Computed values

We ran ωB97M-V//ωB97X-D3(BJ) on the gas-phase fragmentation reaction [HfF2(OH)2]⁺ → [OH]⁺ + HfF2(OH) (remark: not checked against measurements) and found that its dissociation energy at 0 K is 7.30 eV.

When the gas-phase dissociation GeF4(thf)⁺ (in loosely held pieces) → GeF4⁺ + THF (thf: tetrahydrofuran) is calculated with ωB97M-V//ωB97X-D3(BJ) (remark: not checked against measurements), the dissociation energy at 0 K is 5.66 eV.